DFT results

r2SCAN+rVV10 predicts that a free-standing (110) film of 8 cation layers cut from monoclinic (P21/c) HfO2 (with 1 NH3 taken up on each face per 38 Å² cell) (remark: not checked against measurements) has a surface relaxation of the metal-layer spacing d_1,2 compared with the bulk crystal (first layer outermost, mean of both surfaces) of -15.8 %, a surface relaxation of the metal-layer spacing d_2,3 compared with the bulk crystal (first layer outermost, mean of both surfaces) of 6.9 %, a surface relaxation of the metal-layer spacing d_3,4 compared with the bulk crystal (first layer outermost, mean of both surfaces) of -4.9 % and a surface relaxation of the metal-layer spacing d_4,5 compared with the bulk crystal (first layer outermost, mean of both surfaces) of 2.8 %.